First-principles data

monoclinic HfO2 in P21/c, #14 by TM => calculated E_gap 4.07 eV [observed: band gap 6.0 eV (monoclinic, approximate)]
Hf2CoNi6 in C2/m, (001) surface, 5.9 Å film by r2SCAN+rVV10 => calculated E_gap 0.00 eV
Ni1 P2 Zr2 in P63/mmc, #194, (11-20) facet, 7.5 Å film by r2SCAN+rVV10 => calculated E_gap 0.00 eV
Cu2 S3 Sn1 in Cmc21, #36, (100) facet, 17.0 Å film by DFT-r2SCAN => calculated E_gap 0.34 eV